Simulation summary

Formula, Space group, System, Theory, Remark, Result
an O vacancy in amorphous In-Ga-Zn oxide (In:Ga:Zn = 1:3:2), -, "168-atom sample no. 4, Fermi level at the conduction band minimum, against ½O2", r2SCAN, a learned potential made the glass; not checked against measurements; corrected for the glass's own relaxation, "sum of the lowest formation energy and the long-range migration barrier, charge +2 3.81 eV"
elementary step SiH2F2* + * → SiH2F* + F* on CoSi2(111) with Si termination, -, -, rev-vdW-DF2, -, transition-state Si–F bond length for the bond being broken 1.82 Å; modulus of the imaginary harmonic frequency of the transition structure on a rigid slab 173 cm⁻¹; net adsorbate charge at the transition state from Bader analysis -0.36 e; E_ZPE(TS) − E_ZPE(IS) -0.04 eV
"Ruddlesden-Popper-type Sr2TiO4 with 2 K and 2 Ta substituting for Sr and Ti, respectively, per 4 formula units", -, "lowest arrangement found, stress-free, space group P4mm, the ideal Ruddlesden-Popper cell's axes a ≤ b, single domain at 0 K and fixed strain", LDA, "the same calculation in r2SCAN+rVV10 missed its lab check; a very soft mode makes the permittivity uncertain along one axis; functionals disagree on whether it's polar; the cell is polar, so this may be a frozen ferroelectric's response; its symmetry isn't settled", minimum eigenvalue of the total (electronic + ionic) dielectric tensor 13.7; second-largest eigenvalue of the total (electronic + ionic) dielectric tensor 314; highest principal value of the static permittivity tensor 314
B32 LiAl, -, -, r2SCAN, not checked against measurements, "closed hole pockets, proportion of FS area 46 %; contribution of closed electron sheets to the total Fermi surface area 54 %"
InGaZnO4 quenched into the amorphous state at 270 K ps⁻¹, -, "Ga atom (bonded to 4 O; 2.19 Å from the defect) at interstitial H (charge -1; as a hydroxyl; nearest metals Ga at 2.2 Å, In at 2.6 Å, In at 2.6 Å, Zn at 2.9 Å and In at 3.4 Å)", LAK on r2SCAN geometries, "such values missed their lab check; a learned potential made the glass; it may ionize in a larger cell; metals trap two of the electrons, and in HSE06 such forms are almost never as stable as charge +1; the sign means little, as η is near 1", ⁷¹Ga QCC (C_Q) -21.8 MHz
diamond (C), -, "Ni substitutional, M_tot = 3 μ_B at q = -1, M_tot = 2 μ_B at q = -2", HSE06, "such barriers missed their lab check, and real ones can be far lower", "Marcus-theory energy barrier to electron capture, initial charge -1 0.22 eV"
aqueous half-reaction [RuO4(OH)]⁻ + H⁺ + e⁻ ⇌ [RuO4]⁻ + H2O, -, -, r2SCAN-D4/SMD//B3LYP-D4 with no outer waters, the same calculation in ωB97M-V/SMD missed its lab check; the method's mean absolute error on like measurements is 0.26 V, standard redox potential (vs. SHE) 1.97 V
"AlN(10-10), with one OH on each top Al and one H on each top N, after replacing 2.2 OH per nm² by F", -, 0.93 nm² cell, r2SCAN+rVV10, the starting surface has a lower form, valence band maximum of the slab's upper half relative to vacuum -7.40 eV; E_CBM − E_vac for the slab's top half -2.28 eV
wurtzite ZnO with Mg on 33.3% of the cation sites, -, "(0001) film at +3% biaxial strain, one quasi-random Zn32Mg16O48 cell, uniform polarization reversal through the layered hexagonal structure", r2SCAN+rVV10, -, VTS per cation 21.64 Å³; saddle-point c/a ratio 1.346; calculated band gap Eg (at the transition state) 2.22 eV
the gas-phase reaction Sc(SMe)3 → Sc(SMe)2 + SMe, -, -, ωB97M-V//PBE0-D3(BJ), not checked against measurements, bond dissociation enthalpy (BDE) at 298 K 360.6 kJ/mol; Gibbs free energy change of the reaction at 298 K and 1 bar 313 kJ/mol; Gibbs free energy change of the reaction at 500 K and 1 bar 278 kJ/mol; Gibbs free energy change of the reaction at 700 K and 1 bar 243 kJ/mol
breakdown of NCCHO already adsorbed on copper (111) into HCO* and CN*, -, -, harmonic transition-state theory on RPBE//rev-vdW-DF2, "the reactant is unbound in this method, so this means little", "log10(k1/s⁻¹), forward step, T = 200 °C 4.2; log10(k1/s⁻¹), forward step, T = 300 °C 5.7; log10(k1/s⁻¹), forward step, T = 400 °C 6.8"
ZrO2 (Pca2₁), -, "εxx = εyy = 0% referred to the polar phase's (001) plane, this phase's own lowest-energy orientation", LDA, not checked against measurements, relative energy (polar Pca2_1 film = 0) 0.0 meV per formula unit
NiSi, No. 62, "MnP-type, b < a < c, uniaxial tension along [110], all other stress components relaxed", r2SCAN, "the structure may change to another form before the highest stress; not well converged with the k-mesh, so an early peak may not be real", "σ_true (tension, ε = 12.8%) 19.7 GPa; σ_true (tension, ε = 13.1%) 19.8 GPa; σ_true (tension, ε = 13.8%) 20.0 GPa; σ_true (tension, ε = 15%) 20.2 GPa; σ_true (tension, ε = 17.5%) 19.5 GPa"
an isolated pair of neutral Cu and Hg atoms, -, "lowest electronic state found, head-on collision, by centre-of-mass energy", scalar-relativistic MP2, not checked against measurements, closest-approach distance at 1 eV 2.028 Å; closest-approach distance at 3 eV 1.868 Å; closest-approach distance at 10 eV 1.643 Å; closest-approach distance at 30 eV 1.410 Å; closest-approach distance at 100 eV 1.142 Å; closest-approach distance at 300 eV 0.898 Å
clean (0001) surface of ruthenium, -, "reaction Hf(NEtMe)4 → C12H31HfN4* + H* (by C-H scission; Hf(NEtMe)4 = tetrakis(ethylmethylamido)hafnium) at a full inhibitor layer of 3-hexyne (bound by hexyne → C6H9* + ½ H2; 3.2 per nm²), less one molecule per cell,, surface cell area 1.57 nm², p = 10 Pa", transition-state theory on optB88-vdW//r2SCAN+rVV10, "not checked against measurements; a product has no bond to the surface, and might desorb; an unconfirmed saddle; with estimated vibrations", "log kb (base 10, backward reaction, s⁻¹) at 250 °C 9.2"
gas-phase dissociation TiCl3(OPh)⁺ → TiCl3 + OPh⁺, -, -, ωB97M-V//ωB97X-D3(BJ), not checked against measurements, reaction energy for dissociation at 0 K 3.05 eV
amorphous indium gallium zinc oxide with an atomic ratio of In:Ga:Zn = 5:1:3, -, "In atom (bonded to 5 O at 2.05 to 2.46 Å), quenched sample no. 3, free of defects", HSE06 on r2SCAN geometries, "such values missed their lab check, which had only other elements; a learned potential made the glass", C_Q (e²qQ/h) of ¹¹⁵In 234 MHz
"ZrO2, tetragonal, S.G. P42/nmc, cation sites 12.5% Y and 6.25% W", -, "0 GPa, Zr26Y4W2O64 quasirandom supercell, single configuration", HSE06, "not checked against measurements; the tetragonal cell is distorted, and is tetragonal only on average", shortest axis of the pseudocubic unit cell 5.100 Å; middle pseudocubic lattice parameter 5.126 Å; largest pseudocubic lattice parameter 5.242 Å
amorphous In-Ga-Zn oxide (In:Ga:Zn = 2:1:2), -, "O atom (bonded to 1 In, 1 Ga and 1 Zn; 3.75 Å from the defect) at interstitial H (charge -1; as a hydroxyl; nearest metals Zn at 2.3 Å, Ga at 2.5 Å, Ga at 2.5 Å, Zn at 2.6 Å and Zn at 2.8 Å)", r2SCAN, "such values missed their lab check; a learned potential made the glass; metals trap two of the electrons, and in HSE06 such forms are almost never as stable as charge +1", NQCC C_Q for ¹⁷O 4.21 MHz; EFG tensor asymmetry 0.74
clean TiN(100) surface, -, "reaction [C4H7O]* + RuCp2 → C5H5* + [C4H7O]Ru(C5H5)* (RuCp2 = bis(cyclopentadienyl)ruthenium) at a full inhibitor layer of butanal (bound by butanal → C4H7O* + ½ H2; 5.6 per nm²), less one molecule per cell,, 1.78 nm² supercell", rev-vdW-DF2//r2SCAN+rVV10, not checked against measurements, reaction energy from the separated reactants to the adsorbed products 1.82 eV
amorphous In-Ga-Zn oxide (In:Ga:Zn = 5:1:6), -, "Zn atom (bonded to 4 O; 3.68 Å from the defect) at an O vacancy holding one H (charge +1; as H on metal; the missing O was bonded to 2 In and 2 Zn; nearest metals Zn at 2.0 Å, In at 2.2 Å, Zn at 2.2 Å, In at 2.3 Å and Ga at 3.7 Å)", r2SCAN, such values missed their lab check; a learned potential made the glass, ⁶⁷Zn quadrupolar coupling constant C_Q -17.2 MHz; EFG tensor asymmetry 0.87
"near-interfacial V_O defect with one H atom added, a-HfO2 on a-InGa3Zn2O8", -, at a depth of 5.8 Å in amorphous HfO2 from interface 1, r2SCAN, one site in one model; one charge is only metastable; the passivant doesn't stay bonded at the defect; the same calculation in HSE06 missed its lab check, (+3/+1) charge transition level above the a-InGa3Zn2O8 VBM 2.50 eV
p(2×2) asymmetric-dimer reconstruction of bare Ge(100), -, "etch step (*Ge)2(*GeF)GeF → (*Ge)2GeF2 + *Ge (F moving from its neighbour; once the site has reacted with 1 F2), 1.28 nm² surface cell", HSE06-D3(BJ)//r2SCAN+rVV10, not checked against measurements, reaction energy 1.14 eV
SiClCH3* → CH3* + SiCl* on Si-terminated NiSi2(111), -, -, r2SCAN+rVV10//rev-vdW-DF2, not checked against measurements, ΔEr (each adsorbed species calculated separately) -0.23 eV
aqueous cleavage of the Si-O bond of Si(OH)3-OSi(OH)3 (a cluster model of SiO2) by water (helped by NH4⁺), -, "3 extra explicit H2O, [etchant] = 1 M, associative pathway", ωB97M-V/C-PCM//B3LYP-D4, this method missed its lab check, ΔG‡ at 25 °C (maximum rise in G from the reactants or any prior minimum) 85.4 kJ/mol; common logarithm of the transition-state theory (TST) rate per bond per second in 1 molar etchant at 25 °C -2.2
an O vacancy near the interface of nitrided SiO2 on the polar faces of 4H-SiC, -, "5.5 Å into the amorphous SiO2 from interface 1, the Si face, (0001), of 4H-SiC against nitrided SiO2, at a site bonded to 2 Si", HISS, one site in one model; a metastable level in HSE06; not converged with the cell's size; the same calculation in HSE06 missed its lab check, "Et − Ev (+2/+1), 4H-SiC 1.33 eV"
gas-phase dissociation AsHEt⁻ → AsH + C2H5⁻, -, -, ωB97M-V//ωB97X-D3(BJ), not checked against measurements, reaction energy for dissociation at 0 K 3.61 eV
"native oxide of Co metal (wurtzite CoO(0001) model, 5.7 bridging OH groups per nm²)", -, "reaction MoCl5 → MoCl5* (between the inhibitors) at a full inhibitor layer of acetic acid (bound by AcOH + OH* → C2H3O2* + H2O; 5.7 per nm²), less one molecule per cell,, surface cell area 1.40 nm², p = 10 Pa", transition-state theory on HSE06-D3(BJ)//r2SCAN+rVV10, "not checked against measurements; from a constrained structure, not a true saddle; its electronic state is in doubt; the product can fall back, so it assumes a further step that takes 1 s; the top may be a constrained point on the way into the layer; with estimated vibrations", "log10 of the site-normalised net rate (s⁻¹) at 250 °C, parallel reactions not considered -1.9; log10 of the site-normalised net rate (s⁻¹) at 400 °C, parallel reactions not considered -4.5; log10 of the site-normalised net rate (s⁻¹) at 550 °C, parallel reactions not considered -6.0"
the reaction SiCl3N(C(CH3)(NCH(CH3)2))(CH(CH3)2)* → iPr-amd* + SiCl3* on Co/Si-terminated CoSi(100), -, "iPr-amd: N,N'-diisopropylacetamidinate", r2SCAN+rVV10//rev-vdW-DF2, "the same calculation in rev-vdW-DF2 missed its lab check; a lower, chelated state may have been missed; only an estimate, as no saddle converged; the slab's lower magnetic state isn't used; further bonds break past the saddle", activation barrier relative to the adsorbed reactant 0.79 eV
gaseous IrCp(CO)(NCMe), -, name: (acetonitrile)(carbonyl)(cyclopentadienyl)iridium, PBE0-D3(BJ)//ωB97X-D3(BJ), not checked against measurements, first vertical ionization energy 6.15 eV; IE_ad 6.04 eV; adiabatic electron affinity (optimised anion fragmented but still loosely held together) 0.42 eV; VDE (anion optimizes to a loose complex of fragments) 2.19 eV
"near-interfacial V_O defect with one F atom added, a-HfO2 on a-InGaZn4O7", -, at a depth of 1.8 Å in amorphous HfO2 from interface 1, HSE06, one site in one model, "net spin polarization N↑ − N↓ in charge state +1 0.00 μB; length of the shortest bond formed by the F atom, with Hf, charge state +1 2.17 Å; IAO charge on the fluorine atom (q = +1) -0.48 e"
reaction AlFCl2(g) + e⁻ → AlFCl⁺(g) + Cl⁻(g) + e⁻, -, -, PBE0-D3(BJ)//ωB97X-D3(BJ), not checked against measurements, thermochemical threshold at 0 K 9.63 eV